* amorphous SiO2 with 4.1 Si-CH3 per nm², etch step (*O)3Si(CH3) + HF(g) → (*O)3SiF + CH4(g) (HF replacing CH3), initial bond lengths at one Si site: Si–O 1.62, 1.64, 1.67 Å, Si–C 1.85 Å, cell area 1.45 nm²: transition-state theory on ωB97M-V//r²SCAN+rVV10 with a CCSD(T) cluster correction (remark: r2SCAN+rVV10 missed its lab check on barriers; may include the release of crowding strain; one patch of a glass that a learned potential made; one site of one small amorphous model) log10 of the rate of crossing the barrier in s⁻¹ (from the gas at 1 Torr, per free site, 25 °C) -25.3, log10 of the rate of crossing the barrier in s⁻¹ (from the gas at 1 Torr, per free site, 250 °C) -13.5, log10 of the rate of crossing the barrier in s⁻¹ (from the gas at 1 Torr, per free site, 600 °C) -7.2, log10 of the rate constant of crossing the barrier in s⁻¹ (from the adsorbed state, 25 °C) -21.6, log10 of the rate constant of crossing the barrier in s⁻¹ (from the adsorbed state, 250 °C) -7.4, log10 of the rate constant of crossing the barrier in s⁻¹ (from the adsorbed state, 600 °C) 0.1
* pseudomorphic Si$_{0.5}$Ge$_{0.5}$(001)-2×1 on the Si lattice (−2.0% strain), with co-adsorbed H on sites surrounding the reaction site, reaction SiHCl3(g) → SiHCl2* + Cl* (dissociative adsorption; SiHCl2 goes to the Ge atom and Cl to the Si atom) at the two atoms of one dimer (bare Si and bare Ge), A = 2.36 nm² per surface cell: transition-state theory on rev-vdW-DF2//r²SCAN+rVV10 (remark: r2SCAN+rVV10 missed its lab check on barriers; a barrierless path may exist; one random arrangement of the alloy) log10 of the rate of crossing the barrier in s⁻¹ (from the gas at 1 Torr, per free site, 400 °C) 0.8, log10 of the rate of crossing the barrier in s⁻¹ (from the gas at 1 Torr, per free site, 600 °C) 0.9, log10 of the rate of crossing the barrier in s⁻¹ (from the gas at 1 Torr, per free site, 800 °C) 1.0, log10 of the rate of crossing the barrier in s⁻¹ (from the gas at 1 Torr, per free site, 1000 °C) 1.1, log10 of the rate constant of crossing the barrier in s⁻¹ (from the adsorbed state, 400 °C) 9.1, log10 of the rate constant of crossing the barrier in s⁻¹ (from the adsorbed state, 600 °C) 9.7
* Si(111):H with one H per top Si, etch step (*Si)3SiCl + HCl(g) → (*Si)2SiCl2 + *SiH (HCl breaking the Si-Si back bond), surface area of 1.15 nm² per cell: transition-state theory on rev-vdW-DF2//r²SCAN+rVV10 (remark: r2SCAN+rVV10 missed its lab check on barriers; a higher saddle may lie on the way; a lower path may exist; other bonds change too) log10 of the rate of crossing the barrier in s⁻¹ (from the gas at 1 Torr, per free site, 25 °C) -25.9, log10 of the rate of crossing the barrier in s⁻¹ (from the gas at 1 Torr, per free site, 250 °C) -13.5, log10 of the rate of crossing the barrier in s⁻¹ (from the gas at 1 Torr, per free site, 600 °C) -6.8, log10 of the rate constant of crossing the barrier in s⁻¹ (from the adsorbed state, 25 °C) -19.4, log10 of the rate constant of crossing the barrier in s⁻¹ (from the adsorbed state, 250 °C) -6.0
* NH$_{2}$/NH-terminated β-Si$_{3}$N$_{4}$(0001) (6.0 NH$_{2}$ nm⁻², 6.0 NH nm⁻²), reaction N-H* + SiH2I2 → N-SiH2I* + HI (first ligand exchange), A = 1.50 nm² per surface cell: transition-state theory on rev-vdW-DF2//r²SCAN+rVV10 (remark: r2SCAN+rVV10 missed its lab check on barriers; the products lie above the transition state) log10 of the rate of crossing the barrier in s⁻¹ (from the gas at 1 Torr, per free site, 100 °C) 2.6, log10 of the rate of crossing the barrier in s⁻¹ (from the gas at 1 Torr, per free site, 200 °C) 1.9, log10 of the rate of crossing the barrier in s⁻¹ (from the gas at 1 Torr, per free site, 300 °C) 1.5, log10 of the rate of crossing the barrier in s⁻¹ (from the gas at 1 Torr, per free site, 400 °C) 1.2, log10 of the rate constant of crossing the barrier in s⁻¹ (from the adsorbed state, 100 °C) 9.8, log10 of the rate constant of crossing the barrier in s⁻¹ (from the adsorbed state, 200 °C) 10.3
* Ge(100)-(2×1)-H with singly H-terminated dimer atoms, reaction Ge-H* + WF6 → Ge-WF5* + HF (ligand exchange on a hydrogen-ended surface), A = 1.28 nm² per surface cell: transition-state theory on rev-vdW-DF2//r²SCAN+rVV10 (remark: not checked against measurements) log10 of the rate of crossing the barrier in s⁻¹ (from the gas at 1 Torr, per free site, 100 °C) -15.9, log10 of the rate of crossing the barrier in s⁻¹ (from the gas at 1 Torr, per free site, 200 °C) -12.2, log10 of the rate of crossing the barrier in s⁻¹ (from the gas at 1 Torr, per free site, 300 °C) -9.7, log10 of the rate of crossing the barrier in s⁻¹ (from the gas at 1 Torr, per free site, 400 °C) -8.0, log10 of the rate constant of crossing the barrier in s⁻¹ (from the adsorbed state, 100 °C) -8.7, log10 of the rate constant of crossing the barrier in s⁻¹ (from the adsorbed state, 200 °C) -4.4
* otherwise hydrogen-terminated 4H-SiC(0001) surface with steps one bilayer high, reaction SiF4(g) → SiF3* + F* (dissociative adsorption; SiF3 goes to the C atom and F to the Si atom) at an atom of a step's edge and a top atom bonded to it (bare C and bare Si), A = 2.62 nm² per surface cell: transition-state theory on HSE06-D3(BJ)//r²SCAN+rVV10 (remark: r2SCAN+rVV10 missed its lab check on barriers) log10 of the rate of crossing the barrier in s⁻¹ (from the gas at 1 Torr, per free site, 1100 °C) 2.9, log10 of the rate of crossing the barrier in s⁻¹ (from the gas at 1 Torr, per free site, 1350 °C) 2.9, log10 of the rate of crossing the barrier in s⁻¹ (from the gas at 1 Torr, per free site, 1600 °C) 2.8, log10 of the rate constant of crossing the barrier in s⁻¹ (from the adsorbed state, 1100 °C) 11.4
* H-covered In0.5Ga0.5P(001)-2×2, reaction InCH3(g) + H* → InH(CH3)* (insertion in a surface bond) at a surface P atom, one H on each dimer, 1.28 nm² cell: transition-state theory on rev-vdW-DF2//r²SCAN+rVV10 (remark: not checked against measurements; one random arrangement of the alloy) log10 of the rate of crossing the barrier in s⁻¹ (from the gas at 1 Torr, per free site, 400 °C) 2.2, log10 of the rate of crossing the barrier in s⁻¹ (from the gas at 1 Torr, per free site, 550 °C) 2.3, log10 of the rate of crossing the barrier in s⁻¹ (from the gas at 1 Torr, per free site, 700 °C) 2.4, log10 of the rate constant of crossing the barrier in s⁻¹ (from the adsorbed state, 400 °C) 7.5, log10 of the rate constant of crossing the barrier in s⁻¹ (from the adsorbed state, 550 °C) 8.4, log10 of the rate constant of crossing the barrier in s⁻¹ (from the adsorbed state, 700 °C) 9.0
* bare amorphous InGaZnO4, etch step *In + *OH + HCl(g) → *In-Cl + H2O(g) (HCl turning OH into H2O, with its Cl going to In; once the site has reacted with 1 HCl), 1.16 nm² cell: transition-state theory on r²SCAN+rVV10 (remark: not checked against measurements; one patch of a glass that a learned potential made; the products lie above the transition state; the reference surface relaxed to a lower form) log10 of the rate of crossing the barrier in s⁻¹ (from the gas at 1 Torr, per free site, 600 °C) 4.3, log10 of the rate constant of crossing the barrier in s⁻¹ (from the adsorbed state, 25 °C) 6.6, log10 of the rate constant of crossing the barrier in s⁻¹ (from the adsorbed state, 250 °C) 9.0, log10 of the rate constant of crossing the barrier in s⁻¹ (from the adsorbed state, 600 °C) 10.3